Simulation summary

compound, symmetry, system, method, E_f [eV]
AlSbSe4, C2/m, "Sb(Se)^{0} defect (next to 1 Al and 2 Sb), 36-atom cell, from the pure elements", rVV10, -0.66